Simulation summary

compound  space group  system  method  remark  result
Si (001) (2×1 phase, H-capped elsewhere)  -  band of the antisymmetric B-H stretch of BH2 bonded to Ge and Si (one mode per cell) at the reacting site after the step BH3(g) → BH2* + H* (at the two atoms of one dimer (bare Si and bare Ge)), cell area 2.4 nm²  r2SCAN+rVV10  the product may have lower forms  harm. freq. 2556 1/cm; band position with Morse anharmonic correction 2453 1/cm; harmonic freq. (deuterated, H → D) 1910 1/cm
initially bare Mo(110), after adsorbing 4.8 F per nm²  -  0.84 nm² cell  rev-vdW-DF2//r2SCAN+rVV10  r2SCAN+rVV10 missed its lab check on level shifts  work function 4.88 eV; modification-induced work function change, ΔΦ 0.10 eV
gas-phase ion-pair formation e⁻ + GeCl2(OMe) → GeCl2⁻ + OCH3⁺ (rearranged) + e⁻  -  -  ωB97M-V//ωB97X-D3(BJ)  not checked against measurements  thermochemical reaction threshold ΔE(0 K) 7.34 eV
α-cristobalite SiO2(101) with 4.9 Si-H per nm²  -  band of the Si-H stretch of SiH bonded to three O (8 modes per cell), cell area 1.6 nm²  rev-vdW-DF2  not checked against measurements  out-of-plane IR intensity per cell 260 km/mol
Ga$_2$O$_3$ with an amorphous structure  -  O atom (bonded to 3 Ga; 3.96 Å from the defect) at interstitial H (charge +1; as a hydroxyl; nearest metals Ga at 2.5 Å, Ga at 2.7 Å, Ga at 2.8 Å, Ga at 2.8 Å and Ga at 2.8 Å)  HSE06 on r2SCAN geometries  such values missed their lab check; a learned potential made the glass  C_Q(¹⁷O) 5.33 MHz
bare Co(0001)  -  Cl atom (bonded to Hf, and to Co of the surface; one of 2 alike) of intact adsorbed HfCl4, coverage 1.19 per nm²  PBEsol ΔSCF on r2SCAN+rVV10 geometries  not checked against measurements  ΔE$_B$(Cl 2p3/2) relative to Hf-bonded Cl in HfCl$_4$ gas with the surface's pre-adsorption work function added -2.47 eV
Hf-doped layered hexagonal AlN with charge-compensating cation vacancies (Hf on 6.25%, vacancies on 2.08% of cation sites), layers held flat  -  σ = 0, single SQS configuration, Al$_{44}$Hf$_3$N$_{48}$  r2SCAN+rVV10  -  average volume per cation 20.01 Å3; lattice constant ratio (c/a) 1.268
molecular O$_2$ trapped interstitially in an amorphous In/Ga/Zn oxide, In:Ga:Zn = 4:2:3  -  adjacent to a void, where the charge 0 state is a triplet O$_2$ molecule with no metal bound to either O  HSE06 (relaxed in HSE06)  a learned potential made the glass; not checked against measurements, and a related check on crystals missed; one site in one model  transition level ε(0/2−) measured down from the CBM 0.78 eV; transition level ε(0/−) measured down from the CBM 1.04 eV; transition level ε(−/2−) measured down from the CBM 0.52 eV
CuAl$_2$  No. 140  nitrogen trapped by the copper vacancy, N coordinated by 4 Al, vacancy formation energy included, N from NH$_3$ releasing H$_2$, removed Cu referenced to elemental Cu  PBEsol on rescaled r2SCAN geometries  not checked against measurements  heat of solution without zero-point correction 0.89 eV; dissolution energy with r2SCAN zero-point correction 0.48 eV
zinc-blende InP  -  $\mathrm{V_{In}}$, M$_{tot}$ = 2 μ_B at q = -1, M$_{tot}$ = 1 μ_B at q = -2  DFT (r2SCAN)  the same atoms are lower as another defect; the spin is unsure; from an extrapolated curve; such values missed their lab check  Franck–Condon energy E$_{FC}$ in final charge state -1, from the ground-state geometry of initial charge state -2 0.13 eV; Huang–Rhys factor for lattice relaxation after the charge-state change -2 → -1, evaluated in charge state -1 12
bare TiN(100)  -  p-toluidine adsorbed, 1.16 nm² cell  r2SCAN+rVV10  -  nearest-neighbor distance from the molecule's N to surface Ti 2.37 Å; net charge of the adsorbed molecule by Bader charge analysis -0.09 e
[B(C$_6$H$_4$O$_2$)(OH)$_2$]⁻ in aqueous solution  -  tetrahedral, singlet, ligand bound by 2 phenolic O; ligand, in any protonation state: catecholate  B3LYP-D4/C-PCM with no outer waters  -  shortest bond length from B to the ligand's phenolic O 1.516 Å; longest bond length from B to the ligand's phenolic O 1.531 Å; bond length R(B–OH) 1.448 Å
gas-phase reaction MoCl5(NHMe) → MoCl5 + NHMe  -  -  ωB97M-V//PBE0-D3(BJ)  not checked against measurements; unsure, as CCSD(T) disagrees  BDE at 298 K 119.1 kJ/mol; Gibbs free energy of reaction at 298 K and 1 bar 68 kJ/mol; Gibbs free energy of reaction at 500 K and 1 bar 32 kJ/mol; Gibbs free energy of reaction at 700 K and 1 bar -3 kJ/mol
the gas-phase dissociation BH2(NCO) → BH2 + NCO  -  -  PBE0-D3(BJ)//ωB97X-D3(BJ)  not checked against measurements  BDE at 0 K 5.88 eV
amorphous In-Zn-O with In:Zn = 1:3  -  O atom (bonded to 1 In and 3 Zn; 3.39 Å from the defect) at interstitial H (charge -1; as a hydroxyl; nearest metals In at 2.4 Å, Zn at 2.5 Å, Zn at 2.6 Å, Zn at 2.8 Å and Zn at 2.9 Å)  HSE06 on r2SCAN geometries  such values missed their lab check; a learned potential made the glass; it may ionize in a larger cell; metals trap two of the electrons, and in HSE06 such forms are almost never as stable as charge +1; includes a lasting rearrangement of the glass; the sign means little, as η is near 1  C_Q(¹⁷O) -2.08 MHz
gas-phase ion-pair formation e⁻ + Hf(SMe)4 → Hf(SMe)3⁺ (rearranged) + SMe⁻ + e⁻  -  -  B2GP-PLYP-D3(BJ)//ωB97X-D3(BJ)  not checked against measurements  thermochemical reaction threshold ΔE(0 K) 8.52 eV
wurtzite AlN  No. 186  $\mathrm{Fe_{Al}}$, q = +1, 4 unpaired e⁻, directional avg., excl. free-carrier scattering  r2SCAN + T-matrix and Boltzmann transport  this method missed its lab check on dopants that give free carriers; the defect's scattering is probably a little low; leaves out scattering by the defect's spin or reorientation; sensitive to a small gap between the defect's levels  phonon thermal conductivity at room temperature and a defect density of 1 × 10¹⁷ cm⁻³ 344 W/(m K); phononic thermal conductivity at room temperature with 1 × 10¹⁸ defects per cubic centimeter 336 W/(m K); κ$_L$ at room temperature with 1 × 10¹⁹ defects/cm³ 286 W/(m K); phonon thermal conductivity at room temperature and a defect density of 1 × 10²⁰ cm⁻³ 152 W/(m K); phononic thermal conductivity at room temperature with 1 × 10²¹ defects per cubic centimetre 51.7 W/(m K)
clean C54-TiSi$_2$(001)  -  intact adsorbed MgCp2, coverage = 0.64/nm2  r2SCAN on r2SCAN+rVV10 geometries  the thin slab distorts; the surface is metastable, as it has a lower form; partly dissociated, with a bond stretched by over 18%  work function after adsorption 3.65 eV
rutile GeO$_2$  -  $\mathrm{Ru_{i}}$  hybrid DFT (HSE06)  this charge state isn't settled  shortest Ru–O separation, defect charge +4 1.86 Å; shortest Ru–O separation, defect charge +3 1.92 Å; shortest Ru–O separation, defect charge +2 1.96 Å
orthorhombic PtGe  -  geometry optimized at the r²SCAN level, axis convention b < a < c  LAK  -  product of bulk resistivity and electron mean free path for current along a, with constant mean free path 18.4 ×10⁻¹⁶ Ω m²; (ρ₀λ)_b, constant mean free path 16.6 ×10⁻¹⁶ Ω m²; ρ₀λ product along c (constant mean free path approximation) 20.5 ×10⁻¹⁶ Ω m²; ρλ product (constant mean free path, from the direction-averaged conductivity) 18.3 ×10⁻¹⁶ Ω m²
gas-phase reaction W(PF3)5 → W(PF3)4 + PF3  -  -  a collision-limit estimate on ωB97M(2)//PBE0-D3(BJ)  not checked against measurements  common logarithm of an upper bound on the high-pressure-limit rate constant in s⁻¹ at 200 °C -3.7; common logarithm of an upper bound on the high-pressure-limit rate constant in s⁻¹ at 300 °C 0.1; common logarithm of an upper bound on the high-pressure-limit rate constant in s⁻¹ at 400 °C 2.7
transition-state structure for vapor-phase formation of HF and Si(OSiH$_3$)$_3$(SCH$_2$CH$_3$) from CH$_3$CH$_2$SH and SiF(OSiH$_3$)$_3$  -  singlet path; second reactant: a molecular model of a fluoride; surface modeled: silica  ωB97X-D3(BJ)  -  bond-breaking H···S distance 1.45 Å; Mayer bond index of the breaking H···S bond 0.73; bond-breaking Si···F distance 2.14 Å; Mayer bond index of the breaking Si···F bond 0.38; forming H–F bond length 1.39 Å; Mayer bond order of the incipient H···F bond 0.21
4H-SiC  P63mc  F on C's site next to a vacancy of Si, on the hexagonal site of C and the quasi-cubic site of Si, net spin 1 μB at charge 0 and 0 μB at charge -1  HISS  such values missed their lab check  spectral width of the emission at T = 0 K (e⁻ capture, initial q = 0) 0.46 eV; PL band width W(0 K) for hole capture by the -1 state 0.44 eV
gas-phase reaction Pb(OMe)4 → PbH(OMe)3 + HCHO  -  -  r2SCAN-D4//PBE0-D3(BJ)  not checked against measurements  reaction enthalpy ΔH$_r$ at T = 298 K 68.3 kJ/mol
w-AlN:Gd with Gd at 33.3% of cation sites  -  single-domain (0001) epitaxial film, +1% biaxial strain, alloy modeled by one Al$_{32}$Gd$_{16}$N$_{48}$ SQS  r2SCAN+rVV10  not checked against measurements  piezoelectric stress coefficient e$_{33}$ 1.99 C/m2; piezoelectric stress coefficient e$_{31}$ -0.73 C/m2; piezoelectric stress coefficient e$_{15}$ -0.38 C/m2; clamped-film piezoelectric coefficient e$_{31}$,f -1.72 C/m2
C  No. 227  $\mathrm{V_{C}}$–$\mathrm{O_{C}}$, charge -1, spin 3/2, about Cs symmetry, nucleus: C with 4 C at 1.54 to 1.55 Å, 6.1 Å from the atom with the most spin, mean of 2 alike  r2SCAN on HSE06 geometries  the ground state is unsure  net unpaired spin inside the atomic Voronoi polyhedron 0.033 electrons
w-CoO(0001) with a bridging OH density of 5.7 × 10¹⁴ cm⁻² (Co native oxide model)  -  reaction MoO2Cl2 → MoO2Cl* + Cl* at a full inhibitor layer of acetic acid (bound by AcOH + OH* → C2H3O2* + H2O; 5.7 per nm²), 1.40 nm² supercell, gas pressure 10 Pa  transition-state theory on rev-vdW-DF2//r2SCAN+rVV10  not checked against measurements; from a constrained structure, not a true saddle; its electronic state is in doubt; other bonds change too; the product can fall back, so it assumes a further step that takes 1 s; this method nearly closes the oxide's gap; with estimated vibrations  log10 of the net rate per site in s⁻¹ at 250 °C, ignoring competing reactions -20.6; log10 of the net rate per site in s⁻¹ at 400 °C, ignoring competing reactions -18.9; log10 of the net rate per site in s⁻¹ at 550 °C, ignoring competing reactions -17.8
Ru (0001), bare  -  reaction HfCl4 → HfCl3* + Cl* at a full inhibitor layer of C6H6 (bound by C6H6 → C6H6*; 2.5 per nm²), 1.57 nm² supercell, gas pressure 10 Pa  transition-state theory on r2SCAN+rVV10  not checked against measurements; the inhibitors move aside, over an unknown barrier; with estimated vibrations  k$_B$ T² d ln k/dT for the reaction from the adsorbed state at 250 °C 0.63 eV; log10 of the forward prefactor in s⁻¹ at 250 °C, with the adsorbed state as the initial state 12.0; log10 of the surface reaction rate constant relative to the adsorbed state, k in s⁻¹, T = 250 °C 5.9; log k$_b$ (base 10, backward reaction, s⁻¹) at 250 °C 7.5; log10 of the gross forward rate per site in s⁻¹ at 250 °C, not corrected for the reverse reaction -2.0
the first transition state in the aqueous cleavage of the Si-Si bond of Si(SiH3)2(OH)-SiH3 (a cluster model of silicon) by F⁻  -  1 further explicit water, etchant at 1 mol/L, associative path; at this point: Si-F forms  B3LYP-D4/C-PCM  -  distance between the central Si and the leaving Si 2.349 Å; modulus of the imaginary frequency ω$_i$ 103 1/cm; forming Si–F bond distance 2.119 Å; entering group–reaction centre–leaving group angle 81 deg
gaseous NbMe2⁻  -  quintet, anion of: dimethylniobium  B2GP-PLYP-D3(BJ)//ωB97X-D3(BJ)  the singlet is spin-contaminated, so the true gap may differ much; a ground state's spin is unsure  singlet–quintet electronic energy gap, E(singlet) − E(quintet) 0.21 eV
gaseous cyclo[C(CH2CH3)(SiI3)CHCHCHCH]  -  -  PBE0-D3(BJ)  -  maximum Si-I bond length 2.45 Å
bare β-Si3N4(0001)  -  O atom (bonded to 2 Si of the surface) of adsorbed atomic O, coverage 0.67 per nm²  r2SCAN on r2SCAN+rVV10 geometries  the surface is metastable, as it has a lower form; a bond of the surface opens  ground-state Bader charge of O -1.61 e; q$_{Bader}$(O) with the core hole (hole charge included) -0.92 e; adsorbate's uptake of Bader electrons in response to core ionisation (overstates the charge transfer) 0.31